Relaxed structures from a DFT study of Sc on Mg's site in Mg3CdTe4 (P-43m)

They can include metastable forms and reference structures, such as a clean host or a free molecule. Learned potentials proposed many of the starting structures, and made any amorphous part.

A periodic cell (Cd6Mg17ScTe24, charge +1), relaxed in r2SCAN+rVV10 with forces of up to 0.13 eV/Å left:
48
Lattice="6.4584 -6.4584 6.4584 6.4584 -6.4584 -6.4584 6.4584 12.9167 0" pbc="T T T"
Te 8.076 -4.833 -4.83
Te 11.3 -1.643 -4.825
Te 8.096 1.645 -4.808
Te 11.284 4.806 -4.81
Mg 9.727 0.019 -3.262
Mg 9.664 6.434 -3.258
Mg 9.709 -6.48 -3.204
Sc 6.463 -3.221 -3.232
Mg 12.92 3.201 -3.23
Te 4.844 -4.826 -1.637
Te 11.29 -4.827 -1.637
Te 8.093 -1.63 -1.633
Te 14.559 -1.643 -1.635
Te 4.817 1.638 -1.64
Te 11.285 1.624 -1.627
Te 8.097 4.823 -1.634
Te 14.559 4.806 -1.642
Cd 12.98 -6.422 -0.035
Mg 9.722 -3.252 0.022
Mg 16.147 -3.232 -0.002
Cd 6.423 0.033 0.029
Cd 12.93 -0.008 -0.006
Mg 9.687 3.225 -0.012
Mg 16.13 3.194 -0.01
Mg 3.253 3.257 -0.012
Cd 12.952 6.41 0.025
Cd 6.459 6.461 -0.014
Mg 9.662 9.7 0.018
Te 11.296 -8.082 1.628
Te 8.094 -4.824 1.626
Te 4.818 -1.639 1.633
Te 11.287 -1.631 1.628
Te 8.101 1.628 1.626
Te 14.546 1.637 1.643
Te 11.268 4.825 1.626
Te 8.099 8.081 1.629
Mg 6.461 -3.23 3.225
Mg 12.915 -3.214 3.231
Mg 9.696 -0.001 3.223
Mg 6.477 3.226 3.226
Mg 12.893 3.224 3.224
Mg 9.684 6.454 3.232
Mg 9.66 -6.443 3.251
Te 4.827 -4.818 4.817
Te 8.102 -1.644 4.812
Te 11.273 1.63 4.823
Te 14.545 4.812 4.817
Cd 12.866 6.411 6.425

A periodic cell (Cd6Mg17ScTe24, charge -1, atomic moments summing to 1.1 μB), relaxed in r2SCAN+rVV10:
48
Lattice="6.4584 -6.4584 6.4584 6.4584 -6.4584 -6.4584 6.4584 12.9167 0" pbc="T T T"
Te 8.158 -4.86 -4.866
Te 11.297 -1.625 -4.838
Te 8.09 1.631 -4.829
Te 11.287 4.824 -4.827
Mg 9.702 -6.466 -3.226
Sc 6.461 -3.223 -3.247
Mg 12.924 -3.2 -3.231
Mg 9.701 0.006 -3.245
Mg 6.454 3.209 -3.225
Mg 12.919 3.236 -3.229
Mg 9.682 6.452 -3.242
Te 11.274 -4.781 -1.674
Te 11.284 -11.283 -1.631
Te 8.088 -8.088 -1.643
Te 8.156 -1.602 -1.609
Te 14.56 -1.633 -1.622
Te 4.827 1.615 -1.64
Te 11.283 1.64 -1.635
Te 8.101 4.805 -1.643
Te 11.232 8.06 -1.612
Cd 12.882 -6.445 -0.035
Mg 3.227 -3.228 0.002
Mg 9.692 -3.24 0.009
Mg 16.151 -3.233 0.015
Cd 0.051 -0.02 -0.024
Cd 6.501 0 0.017
Cd 12.905 -0.011 0
Mg 3.252 3.229 -0.018
Mg 9.69 3.224 0.012
Mg 16.127 3.225 -0.017
Cd 12.875 6.444 0.011
Cd 6.49 6.455 -0.005
Te 11.225 -8.055 1.58
Te 8.087 -4.822 1.635
Te 4.823 -1.644 1.637
Te 11.283 -1.64 1.65
Te 14.543 1.623 1.625
Te 8.099 8.09 1.646
Te 8.11 1.664 1.673
Te 11.265 4.788 1.672
Mg 9.67 -6.461 3.226
Mg 6.457 -3.233 3.226
Mg 9.687 -0.004 3.238
Mg 12.907 3.193 3.227
Mg 9.696 6.459 3.243
Te 8.1 -1.64 4.818
Te 11.283 1.619 4.841
Te 14.56 4.771 4.783

A periodic cell (Cd6Mg17ScTe24, atomic moments summing to 0.7 μB), relaxed in r2SCAN+rVV10:
48
Lattice="6.4584 -6.4584 6.4584 6.4584 -6.4584 -6.4584 6.4584 12.9167 0" pbc="T T T"
Te 8.124 -4.881 -4.883
Te 11.286 -1.631 -4.831
Te 8.093 1.634 -4.825
Te 11.285 4.818 -4.823
Mg 9.701 -6.476 -3.224
Sc 6.463 -3.229 -3.231
Mg 9.708 0.015 -3.241
Mg 6.461 3.225 -3.229
Mg 12.916 3.223 -3.23
Mg 9.675 6.439 -3.237
Te 11.274 -4.802 -1.659
Te 8.133 -1.583 -1.583
Te 14.562 -1.636 -1.63
Te 4.825 1.632 -1.641
Te 11.288 1.633 -1.628
Te 8.094 4.812 -1.633
Te 14.55 4.818 -1.64
Te 11.254 8.038 -1.584
Cd 12.924 -6.429 -0.041
Mg 9.708 -3.236 0.019
Mg 16.149 -3.234 0.006
Cd 6.458 0.029 0.028
Cd 12.925 -0.007 -0.006
Mg 3.244 3.236 -0.017
Mg 9.689 3.224 0.001
Mg 16.137 3.217 -0.018
Cd 12.918 6.418 0.027
Cd 6.465 6.456 -0.008
Mg 9.673 9.686 0.016
Te 11.254 -8.04 1.574
Te 8.089 -4.824 1.63
Te 4.826 -1.64 1.632
Te 11.295 -1.632 1.639
Te 14.557 1.626 1.629
Te 8.088 8.083 1.639
Te 8.1 1.651 1.654
Te 11.274 4.801 1.653
Mg 9.671 -6.447 3.231
Mg 6.46 -3.23 3.226
Mg 9.691 -0.002 3.224
Mg 6.464 3.247 3.228
Mg 12.911 3.203 3.225
Mg 9.69 6.457 3.229
Te 4.829 -4.827 4.817
Te 8.098 -1.635 4.814
Te 11.278 1.625 4.829
Te 14.561 4.791 4.798
Cd 12.917 6.417 6.419

A periodic cell (Cd12Mg35ScTe48, charge +1), relaxed in r2SCAN+rVV10:
96
Lattice="6.4584 12.9167 6.4584 6.4584 6.4584 -12.9167 -6.4584 12.9167 -6.4584" pbc="T T T"
Te 4.815 14.555 -14.558
Te 1.632 17.734 -14.556
Te 4.822 27.47 -14.546
Mg 3.234 16.149 -12.908
Cd 0.046 19.334 -12.865
Mg 3.262 22.576 -12.889
Te 4.836 11.293 -11.292
Te 1.636 14.551 -11.284
Te 8.097 14.563 -11.271
Te -1.644 17.738 -11.279
Te 4.822 17.748 -11.283
Te 1.635 21.02 -11.27
Te 4.826 24.202 -11.285
Sc 6.459 9.687 -9.685
Mg 3.202 12.943 -9.659
Mg 0.002 16.146 -9.683
Mg 6.461 16.169 -9.686
Mg 3.233 19.373 -9.676
Mg 0.001 22.606 -9.664
Mg 6.458 22.601 -9.688
Mg 3.231 25.823 -9.679
Mg 6.459 29.043 -9.688
Te 4.829 8.085 -8.081
Te 1.63 11.28 -8.098
Te 8.086 11.294 -8.083
Te -1.64 14.546 -8.096
Te 4.823 14.566 -8.101
Te 1.632 17.739 -8.092
Te 8.096 17.749 -8.088
Te 4.822 21.016 -8.094
Te 1.636 24.199 -8.085
Te 8.092 24.203 -8.093
Te 4.82 27.469 -8.094
Cd 0.006 12.928 -6.454
Mg 9.683 16.148 -6.463
Mg -3.198 16.173 -6.483
Mg 3.23 16.159 -6.451
Cd 0.008 19.383 -6.458
Cd 6.451 19.379 -6.462
Mg 3.226 22.6 -6.454
Mg 9.656 22.58 -6.483
Cd 6.45 25.833 -6.458
Mg 3.199 9.719 -6.43
Cd 6.412 12.969 -6.412
Te 1.636 8.089 -4.824
Te -1.631 11.281 -4.832
Te 4.829 11.276 -4.816
Te -4.83 14.542 -4.831
Te 1.644 14.552 -4.825
Te 8.105 14.552 -4.818
Te -1.628 17.736 -4.821
Te 4.83 17.745 -4.822
Te 11.284 17.735 -4.817
Te 1.635 21.009 -4.816
Te 8.09 21.015 -4.819
Te 4.823 24.197 -4.826
Mg 9.657 19.35 -3.256
Mg -3.195 19.4 -3.257
Mg 3.232 6.463 -3.224
Mg 0.006 9.692 -3.23
Mg -3.196 12.887 -3.202
Mg 3.229 12.92 -3.222
Mg 0.015 16.145 -3.229
Mg 6.456 16.148 -3.229
Mg 3.228 19.371 -3.23
Mg -0.003 22.603 -3.234
Mg 6.444 22.604 -3.231
Mg 3.228 25.83 -3.24
Te 1.631 4.814 -1.64
Te 4.818 8.092 -1.629
Te 1.635 11.281 -1.635
Te -1.631 14.555 -1.64
Te 4.826 14.553 -1.639
Te 1.636 17.738 -1.636
Te 8.095 17.742 -1.632
Te 4.819 21.011 -1.64
Te 1.64 24.196 -1.636
Cd 0.05 6.513 -0.046
Mg 3.236 9.699 0
Cd 0.01 12.919 0.005
Cd 6.456 12.92 -0.001
Mg 3.23 16.142 -0.006
Mg 9.684 16.139 -0.002
Cd 0.01 19.374 -0.002
Cd 6.449 19.378 -0.005
Mg 3.231 22.596 0
Te 4.827 11.284 1.637
Te 1.637 14.557 1.636
Te 8.095 14.551 1.634
Te 4.822 17.739 1.626
Te 1.641 21.009 1.638
Mg 3.224 12.913 3.219
Mg 6.455 16.145 3.208
Mg 3.23 19.365 3.221
Te 4.818 14.561 4.814
Cd 6.41 12.874 6.408

A periodic cell (Cd6Mg17ScTe24, charge +1), relaxed in HSE06:
48
Lattice="6.4584 -6.4584 6.4584 6.4584 -6.4584 -6.4584 6.4584 12.9167 0" pbc="T T T"
Te 8.092 -4.844 -4.84
Te 11.298 -1.641 -4.823
Te 8.095 1.64 -4.811
Te 11.286 4.809 -4.812
Mg 9.73 0.024 -3.262
Mg 9.657 6.43 -3.262
Mg 9.714 -6.486 -3.201
Sc 6.46 -3.226 -3.23
Mg 12.921 3.202 -3.231
Te 11.291 -4.828 -1.639
Te 8.102 -1.622 -1.622
Te 14.561 -1.638 -1.633
Te 4.821 1.637 -1.64
Te 11.29 1.624 -1.625
Te 8.095 4.826 -1.632
Te 14.556 4.81 -1.639
Te 11.285 8.076 -1.623
Cd 12.982 -6.418 -0.041
Mg 9.726 -3.255 0.025
Mg 16.147 -3.233 -0.002
Cd 6.422 0.041 0.034
Cd 12.93 -0.01 -0.009
Mg 9.688 3.225 -0.012
Mg 16.125 3.189 -0.016
Mg 3.257 3.262 -0.018
Cd 12.956 6.405 0.033
Cd 6.457 6.46 -0.014
Mg 9.655 9.704 0.023
Te 11.284 -8.072 1.615
Te 8.092 -4.825 1.627
Te 4.823 -1.639 1.629
Te 11.287 -1.628 1.628
Te 8.103 1.626 1.627
Te 14.542 1.636 1.638
Te 11.272 4.825 1.627
Te 8.094 8.079 1.626
Mg 6.459 -3.232 3.227
Mg 12.916 -3.213 3.229
Mg 9.698 0 3.225
Mg 6.481 3.228 3.226
Mg 12.893 3.223 3.224
Mg 9.682 6.453 3.228
Mg 9.658 -6.436 3.255
Te 4.827 -4.826 4.817
Te 8.097 -1.643 4.813
Te 11.278 1.63 4.827
Te 14.545 4.818 4.817
Cd 12.862 6.408 6.421

A periodic cell (Cd6Mg17ScTe24, net moment 1 μB), relaxed in HSE06:
48
Lattice="6.4584 -6.4584 6.4584 6.4584 -6.4584 -6.4584 6.4584 12.9167 0" pbc="T T T"
Te 8.13 -4.881 -4.888
Te 11.281 -1.631 -4.831
Te 8.094 1.632 -4.826
Te 11.284 4.82 -4.83
Mg 9.702 -6.471 -3.231
Sc 6.459 -3.231 -3.235
Mg 12.918 -3.211 -3.232
Mg 9.705 0.013 -3.235
Mg 6.463 3.221 -3.229
Mg 12.914 3.228 -3.232
Mg 9.677 6.438 -3.234
Te 11.275 -4.804 -1.658
Te 8.133 -1.585 -1.584
Te 14.561 -1.637 -1.633
Te 4.829 1.625 -1.643
Te 11.289 1.637 -1.628
Te 8.096 4.809 -1.632
Te 14.55 4.822 -1.646
Te 11.251 8.033 -1.582
Cd 12.922 -6.432 -0.04
Mg 9.707 -3.231 0.015
Mg 16.148 -3.235 0.003
Cd 6.462 0.021 0.024
Cd 12.924 -0.006 -0.004
Mg 3.247 3.23 -0.019
Mg 9.691 3.224 0.006
Mg 16.135 3.221 -0.019
Cd 12.922 6.421 0.026
Cd 6.466 6.454 -0.006
Mg 9.676 9.68 0.015
Te 11.248 -8.039 1.571
Te 8.091 -4.82 1.629
Te 4.826 -1.642 1.631
Te 11.296 -1.634 1.641
Te 14.56 1.625 1.63
Te 8.087 8.084 1.642
Te 8.099 1.648 1.653
Te 11.281 4.802 1.656
Mg 9.673 -6.449 3.226
Mg 6.461 -3.23 3.226
Mg 9.691 -0.003 3.225
Mg 12.917 3.203 3.227
Mg 9.693 6.458 3.231
Te 4.831 -4.826 4.819
Te 8.099 -1.638 4.816
Te 11.281 1.625 4.828
Te 14.566 4.792 4.8
Cd 12.924 6.419 6.419

A periodic cell (Cd6Mg17ScTe24, charge -1, net moment 2 μB), relaxed in HSE06:
48
Lattice="6.4584 -6.4584 6.4584 6.4584 -6.4584 -6.4584 6.4584 12.9167 0" pbc="T T T"
Te 8.158 -4.86 -4.866
Te 11.297 -1.625 -4.838
Te 8.09 1.631 -4.829
Te 11.287 4.824 -4.827
Mg 9.702 -6.466 -3.226
Sc 6.461 -3.223 -3.247
Mg 12.924 -3.2 -3.231
Mg 9.701 0.006 -3.245
Mg 6.454 3.209 -3.225
Mg 12.919 3.236 -3.229
Mg 9.682 6.452 -3.242
Te 11.274 -4.781 -1.674
Te 11.284 -11.283 -1.631
Te 8.088 -8.088 -1.643
Te 8.156 -1.602 -1.609
Te 14.56 -1.633 -1.622
Te 4.827 1.615 -1.64
Te 11.283 1.64 -1.635
Te 8.101 4.805 -1.643
Te 11.232 8.06 -1.612
Cd 12.882 -6.445 -0.035
Mg 3.227 -3.228 0.002
Mg 9.692 -3.24 0.009
Mg 16.151 -3.233 0.015
Cd 0.051 -0.02 -0.024
Cd 6.501 0 0.017
Cd 12.905 -0.011 0
Mg 3.252 3.229 -0.018
Mg 9.69 3.224 0.012
Mg 16.127 3.225 -0.017
Cd 12.875 6.444 0.011
Cd 6.49 6.455 -0.005
Te 11.225 -8.055 1.58
Te 8.087 -4.822 1.635
Te 4.823 -1.644 1.637
Te 11.283 -1.64 1.65
Te 14.543 1.623 1.625
Te 8.099 8.09 1.646
Te 8.11 1.664 1.673
Te 11.265 4.788 1.672
Mg 9.67 -6.461 3.226
Mg 6.457 -3.233 3.226
Mg 9.687 -0.004 3.238
Mg 12.907 3.193 3.227
Mg 9.696 6.459 3.243
Te 8.1 -1.64 4.818
Te 11.283 1.619 4.841
Te 14.56 4.771 4.783

A periodic cell (Cd6Mg17ScTe24, charge +1), relaxed in DD-RSH-CAM with forces of up to 0.11 eV/Å left:
48
Lattice="6.4584 -6.4584 6.4584 6.4584 -6.4584 -6.4584 6.4584 12.9167 0" pbc="T T T"
Te 8.104 -4.845 -4.841
Te 11.294 -1.645 -4.819
Te 8.098 1.645 -4.808
Te 11.282 4.805 -4.809
Mg 9.732 0.027 -3.263
Mg 9.654 6.427 -3.263
Mg 9.717 -6.488 -3.199
Sc 6.46 -3.226 -3.229
Mg 12.92 3.202 -3.231
Te 11.288 -4.823 -1.644
Te 8.114 -1.621 -1.622
Te 14.564 -1.643 -1.636
Te 4.82 1.641 -1.643
Te 11.286 1.629 -1.628
Te 8.097 4.821 -1.635
Te 14.56 4.806 -1.643
Te 11.272 8.074 -1.622
Cd 12.983 -6.416 -0.042
Mg 9.729 -3.256 0.028
Mg 16.147 -3.233 -0.002
Cd 6.424 0.043 0.035
Cd 12.929 -0.011 -0.009
Mg 9.688 3.225 -0.011
Mg 16.123 3.187 -0.019
Mg 3.26 3.263 -0.02
Cd 12.955 6.403 0.034
Cd 6.457 6.459 -0.014
Mg 9.652 9.705 0.026
Te 11.274 -8.071 1.614
Te 8.095 -4.821 1.631
Te 4.82 -1.643 1.633
Te 11.284 -1.632 1.633
Te 8.107 1.631 1.632
Te 14.546 1.64 1.642
Te 11.268 4.82 1.631
Te 8.097 8.082 1.631
Mg 6.458 -3.232 3.228
Mg 12.917 -3.213 3.228
Mg 9.698 0.001 3.224
Mg 6.481 3.229 3.225
Mg 12.893 3.222 3.225
Mg 9.681 6.452 3.227
Mg 9.657 -6.433 3.257
Te 4.822 -4.823 4.812
Te 8.102 -1.646 4.808
Te 11.273 1.634 4.824
Te 14.55 4.813 4.812
Cd 12.862 6.406 6.419

A periodic cell (Cd6Mg17ScTe24, charge -1, net moment 2 μB), relaxed in DD-RSH-CAM:
48
Lattice="6.4584 -6.4584 6.4584 6.4584 -6.4584 -6.4584 6.4584 12.9167 0" pbc="T T T"
Te 8.149 -4.868 -4.881
Te 11.289 -1.63 -4.831
Te 8.098 1.633 -4.829
Te 11.279 4.82 -4.826
Mg 9.7 -6.457 -3.233
Sc 6.457 -3.223 -3.244
Mg 12.924 -3.197 -3.233
Mg 9.7 0.005 -3.241
Mg 6.456 3.205 -3.229
Mg 12.918 3.242 -3.23
Mg 9.681 6.451 -3.24
Te 11.273 -4.775 -1.678
Te 8.096 -8.086 -1.65
Te 8.15 -1.587 -1.595
Te 14.56 -1.638 -1.629
Te 4.826 1.617 -1.645
Te 17.734 1.638 -1.635
Te 11.281 1.65 -1.643
Te 8.102 4.795 -1.648
Te 11.236 8.04 -1.595
Cd 12.89 -6.437 -0.045
Mg 9.691 -3.235 0.005
Mg 16.149 -3.232 0.009
Cd 0.043 -0.031 -0.035
Cd 6.494 0.012 0.03
Cd 12.904 -0.013 0.001
Mg 3.253 3.226 -0.014
Mg 9.69 3.223 0.012
Mg 16.127 3.227 -0.011
Cd 12.887 6.432 0.026
Cd 6.487 6.454 -0.002
Mg 9.687 9.685 0
Te 11.229 -8.044 1.569
Te 8.096 -4.817 1.639
Te 4.82 -1.65 1.64
Te 14.548 1.627 1.631
Te 11.276 -1.649 1.657
Te 8.112 1.67 1.677
Te 11.263 4.783 1.677
Te 8.104 8.098 1.656
Mg 9.677 -6.465 3.222
Mg 6.457 -3.234 3.227
Mg 9.687 -0.001 3.239
Mg 12.909 3.191 3.228
Mg 9.695 6.455 3.242
Te 8.107 -1.646 4.815
Te 11.281 1.624 4.838
Te 14.567 4.769 4.776

A periodic cell (Cd6Mg17ScTe24, net moment 1 μB), relaxed in DD-RSH-CAM:
48
Lattice="6.4584 -6.4584 6.4584 6.4584 -6.4584 -6.4584 6.4584 12.9167 0" pbc="T T T"
Te 8.148 -4.886 -4.902
Te 11.276 -1.632 -4.828
Te 8.101 1.634 -4.828
Te 11.28 4.817 -4.829
Mg 9.705 -6.473 -3.234
Sc 6.458 -3.232 -3.232
Mg 12.919 -3.207 -3.234
Mg 9.708 0.02 -3.233
Mg 6.467 3.219 -3.233
Mg 12.91 3.23 -3.233
Mg 9.674 6.431 -3.232
Te 11.272 -4.796 -1.663
Te 4.834 1.629 -1.651
Te 14.549 4.82 -1.654
Te 8.156 -1.577 -1.571
Te 14.56 -1.639 -1.634
Te 11.289 1.644 -1.63
Te 8.093 4.802 -1.632
Te 11.227 8.024 -1.567
Cd 12.922 -6.426 -0.043
Mg 9.714 -3.228 0.024
Mg 16.149 -3.234 -0.001
Cd 6.463 0.027 0.027
Cd 12.922 -0.006 -0.005
Mg 3.253 3.231 -0.026
Mg 9.691 3.224 0.006
Mg 16.128 3.22 -0.026
Cd 12.921 6.417 0.029
Cd 6.465 6.452 -0.005
Mg 9.669 9.678 0.024
Te 11.229 -8.034 1.555
Te 8.091 -4.816 1.633
Te 4.83 -1.648 1.634
Te 14.564 1.626 1.632
Te 11.299 -1.633 1.651
Te 8.102 1.654 1.659
Te 11.277 4.796 1.661
Te 8.083 8.084 1.652
Mg 9.674 -6.446 3.223
Mg 6.46 -3.232 3.229
Mg 9.693 -0.001 3.227
Mg 12.918 3.198 3.227
Mg 9.689 6.454 3.23
Te 8.101 -1.637 4.812
Te 11.28 1.627 4.827
Te 14.571 4.787 4.793
Te 11.283 8.088 4.815
Cd 12.923 6.415 6.416
